When the gas-phase dissociation Ti(C5Me5)(OMe) → Ti(C5Me5) + OCH3 is calculated with B2GP-PLYP-D3(BJ)//ωB97X-D3(BJ) (remark: not checked against measurements; a ground state's spin is unsure), the bond dissociation energy at 0 K is 5.10 eV.
When the reaction ZnEt2 → ZnEt* + Et* (dissociative adsorption) on unpassivated Mo(110) surface (1.12 nm² simulation cell) is calculated with r2SCAN+rVV10 (remark: the saddle may be that of another motion), the zero-point energy correction to the activation energy from the adsorbed state is -0.01 eV and the zero-point correction to E_TS, with the separated reactants as the zero of energy is -0.05 eV.
We ran PBE0-D3(BJ) on the gas-phase reaction ZnMe(NEtMe) → ZnHMe + MeN=CHMe (remark: not checked against measurements) and found that its one-step enthalpic barrier at 298 K is 164.4 kJ mol⁻¹ and its entropy of activation at 298 K and 1 bar (one step) is 0 J/(mol K).
We ran harmonic transition-state theory on rev-vdW-DF2 on the reaction Ti(N(CH3)2)* + H* → Ti* + HN(CH3)2* on Si-terminated TiSi(210) (axes b < c < a) (remark: this method missed its lab check on barriers; the saddle is only one stage's, and another may be higher; DFT didn't follow the whole path) and found that its 200 °C forward rate constant per site at unit coverages, log10(k/s⁻¹) is -3.3, its 300 °C forward rate constant per site at unit coverages, log10(k/s⁻¹) is -0.5, its 400 °C forward rate constant per site at unit coverages, log10(k/s⁻¹) is 1.4 and its log₁₀(k_−1/s⁻¹), reverse step, per site with θ = 1 for each reacting adsorbate, T = 300 °C is 5.8.
We ran r2SCAN+rVV10 on r2SCAN geometries on an extra Ni atom in hydrogenated amorphous silicon nitride (SiN:H) with 20% H (charge 0, mean over cells' lowest sites) (remark: not checked against measurements; the glass is a bond-switching model; the glass settled further in some cells) and found that its heat of solution relative to bulk Ni is 1.19 eV and its solution energy relative to a free Ni atom is -3.65 eV.
We ran r2SCAN on Sb on Y's site in cubic Y2O3 (space group Ia-3) (charge -2, on the Y site with 6 O at 2.25 to 2.33 Å) (remark: such values missed their lab check, which had only other elements) and found that its initial-state shift in Y 3d core-electron binding energy (ΔCEBE) from its perfect-crystal value, for a single atom 3.3 Å from the defect center is -0.42 eV, its initial-state Y 3d BE shift vs. pristine bulk (one atom at 3.4 Å from the defect center, lower-valued of 2 distinct environments there) is -0.61 eV, its initial-state Y 3d core-level binding energy shift relative to the pristine crystal for an atom 3.4 Å from the defect center (higher value of 2 inequivalent site types at that distance) is -0.44 eV, its mean Y 3d BE shift vs. defect-free bulk in the initial-state approximation (2 atoms 3.6 Å from the defect centre, lower-valued of 2 groups at this distance) is -0.56 eV, its initial-state Y 3d core-level binding energy shift relative to the pristine crystal for an atom 3.6 Å from the defect center (higher value of 2 inequivalent site types at that distance) is -0.52 eV and its initial-state shift in Y 3d core-electron binding energy (ΔCEBE) from its perfect-crystal value, for a single atom 3.7 Å from the defect center is -0.79 eV.
When the reaction Zn(C2H5)(dmap)* → Zn(C2H5)* + dmap* on Cu(111) (dmap: 1-dimethylamino-2-propoxide) is calculated with RPBE//rev-vdW-DF2 (remark: DFT didn't follow the whole path; the reactant is unbound in this method, so this means little), the activation energy (E_a) relative to the adsorbed reactant state is 0.31 eV.
We ran PBE0-D3(BJ)//ωB97X-D3(BJ) on the gas-phase dissociative electron attachment e⁻ + ZnMe(OEt) → ZnMe⁻ + OEt (remark: not checked against measurements; a structure keeps a stray imaginary mode) and found that its reaction threshold energy from thermochemistry at 0 K is 2.74 eV.
We ran r2SCAN+rVV10 on one Sc atom on free-standing monolayer 1H-WS2 with one S vacancy in the upper face (where it lands from above) and found that its Bader charge on the Sc atom is 1.43 e, its Hirshfeld spin moment of Sc is 0.33 μ_B, its total spin moment M_tot is 1 μ_B, its minimum Sc–W separation is 2.74 angstrom and its minimum Sc–S separation is 2.76 angstrom.
We ran transition-state theory on CCSD(T)//PBE0-D3(BJ) on the gas-phase reaction AlH3(NMe3) → AlH(NMe3) + H2 (remark: not checked against measurements) and found that its log10 of the high-pressure-limit rate constant in s⁻¹ at 200 °C is -16.0, its log10 of the high-pressure-limit rate constant in s⁻¹ at 300 °C is -10.7 and its log10 of the high-pressure-limit rate constant in s⁻¹ at 400 °C is -7.1.
We ran r2SCAN on the (321) twin boundary in rutile SnO2 (remark: from thin grains and few k-points, so it can be tenths of an eV off) and found that its E_HO − E_VBM(bulk) is 0.17 eV and its lowest empty level relative to the bottom of the bulk conduction band is -0.24 eV.
We ran ωB97M-V//ωB97X-D3(BJ) on H⁻ formation from gas-phase TeHF⁻ by neutral loss of TeF (remark: not checked against measurements) and found that its dissociation energy D_0 is 3.01 eV.
When the reaction Al(C2H5)F2* → AlF2* + C2H5* on Al-terminated γ-TiAl(110) is calculated with optB88-vdW//rev-vdW-DF2 (remark: this method puts whole depositions too far uphill), the Δ_rE for separately adsorbed species is 0.56 eV.
We ran rev-vdW-DF2//r2SCAN+rVV10 on the reaction HfCpCl3 → Hf(C5H5)Cl2* + Cl* (HfCpCl3 = trichloro(cyclopentadienyl)hafnium) on amorphous HfO2 with 6.7 OH per nm² (1.19 nm² cell) (remark: r2SCAN+rVV10 missed its lab check on barriers; one patch of a glass that a learned potential made) and found that its activation barrier from the adsorbed state is 0.69 eV and its energy of the transition state with respect to the separated reactants is -1.26 eV.
When a substitutional Zn impurity adjacent to a substitutional Ge impurity in diamond cubic Si (space group Fd-3m) (charge 0, spin 1, about Cs symmetry, nucleus: Si with 4 Si at 2.36 to 2.37 Å, 6.68 Å from the atom with the most spin, mean of 2 alike) is calculated with r2SCAN on HSE06 geometries (remark: the ground state is unsure), the spin-up minus spin-down electron count in the atom's Voronoi cell is 0.030 electrons.
When tetrakis(dimethylamido)hafnium adsorbed on a full inhibitor layer of bis(dimethylamino)dimethylsilane (bound by SiMe2(NMe2)2 + H* → SiC4H12N* + C2H7N; 2.0 per nm²) on amorphous TiO2 with 4.1 OH per nm² (1.46 nm² cell) is calculated with r2SCAN+rVV10 (remark: one patch of a glass that a learned potential made), the minimum H(molecule)–Ti(surface) distance is 3.01 angstrom, the height of the precursor's Hf relative to the undisturbed layer's topmost non-H atom is 0.9 angstrom and the net Bader charge on the adsorbed molecule is 0.03 e.
When an In atom (bonded to 6 O; 3.20 Å from the defect) at interstitial H (charge +1; as a hydroxyl; nearest metals In at 2.6 Å, In at 2.6 Å, In at 2.9 Å, In at 3.0 Å and In at 3.2 Å) in amorphous In2O3 (a-In2O3) is calculated with r2SCAN (remark: such values missed their lab check, which had only other elements; a learned potential made the glass), the ¹¹⁵In nuclear quadrupole coupling constant (C_Q) is 109 MHz and the quadrupolar asymmetry parameter η_Q is 0.29.
We ran LAK on r2SCAN geometries on β-Ga2O3 (space group C2/m) doped with 3.2×10²¹ cm⁻³ Ge (8.33% substitution on the Ga sublattice) (neutral impurity under periodic boundary conditions, site surrounded by 4 O, site-symmetry group m (C_s), cell held at the undoped r2SCAN lattice, without spin-orbit coupling) (remark: not checked against measurements; another form is close in energy, and other methods may prefer it) and found that its ΔE_V on doping (host-core aligned) is -0.097 eV, its unfolded spectral weight of the valence band maximum is 95 %, its Ge contribution to the valence band maximum is 0.1 %, its host-core-aligned shift of the conduction band minimum (CBM) with doping is -0.380 eV, its spectral weight retained by the conduction band edge is 94 % and its fraction of the conduction band edge state on germanium is 11 %.
We ran HSE06 on F on O's site next to a vacancy of N in Si2N2O (space group Cmc21) (charge +1, spin 1/2, about C1 symmetry, nucleus: O with 2 Si at 1.60 to 1.64 Å, 3.82 Å from the atom with the most spin) (remark: this charge is never the stable one) and found that its ¹⁷O A_iso is -51.2 MHz, its anisotropic ¹⁷O hyperfine coupling constant b (A∥ = a + 2b) is -5.53 MHz, its e²qQ/h for ¹⁷O is -5.14 MHz, its electric field gradient asymmetry parameter is 0.23, its spin-up minus spin-down electron count in the atom's Voronoi cell is 0.039 electrons and its s contribution to the site's PAW-sphere spin magnetisation is 0.006 electrons.
We ran LAK + Boltzmann transport with a constant mean free path on hexagonal close-packed Na (r2SCAN lattice parameters and atomic positions) (remark: the same calculation in r2SCAN missed its lab check) and found that its initial slope dρ_H/dB of the ordinary Hall resistivity for B ∥ a at 295 K (negative if electron-like) is -2.35 ×10⁻¹⁰ m³/C, its ordinary Hall coefficient R_0 in the low-field limit (T = 295 K, H ∥ c, negative for electrons) is -2.35 ×10⁻¹⁰ m³/C and its directionally averaged low-field Hall coefficient R_0 at T = 295 K is -2.35 ×10⁻¹⁰ m³/C.
We ran LDA on wurtzite GaN containing 50 at.% scandium relative to total cations ((0001) epitaxial film, -3% biaxial strain, alloy modeled by one Ga24Sc24N48 SQS) (remark: not checked against measurements) and found that its a is 3.258 angstrom and its lattice parameter c is 5.256 angstrom.
When La-doped monoclinic Hf0.5Zr0.5O2 (P21/c) with La on 6.25% of cation sites and charge-compensating vacancies on 1.56% of O sites (coherent with the (001) plane of the polar phase at -1% biaxial strain, in its own most stable orientation, one SQS supercell (Hf15Zr15La2O63)) is calculated with LDA (remark: not checked against measurements), the ε_r^S (static, mean) is 18.6, the static ε^S_33 in the film frame, long axis along the normal and twofold axis in the plane is 15.9, the ⟨ε_∞⟩ is 5.16, the ε_min^S (static, smallest principal value) is 15.7, the intermediate principal static dielectric constant at constant strain is 19.5 and the highest principal static relative permittivity at constant strain is 20.5.
When gaseous IrOCl⁻ (doublet, anion of: chlorooxoiridium) is calculated with ωB97X-D3(BJ) (remark: a ground state's spin is unsure), the Ir-O internuclear distance is 1.709 angstrom, the Ir-Cl internuclear distance is 2.267 angstrom and the bond angle ∠(Cl–Ir–O) is 157 deg.
We ran r2SCAN+rVV10 on the band of the O-H stretch of hydrogen-bonded OH bonded to Hf and Si (one mode per cell) at the reacting site after the step O-H* + HfCl4 → O-HfCl3* + HCl on amorphous SiO2 surface carrying 4.1 × 10¹⁴ OH/cm² (slab model with a cell area of 1.5 nm²) (remark: such values missed their lab check in r2SCAN+rVV10; one small patch, and a learned potential made the glass; the product may have lower forms; rough for a hydrogen-bonded group) and found that its band position with Morse anharmonic correction is 3238 1/cm.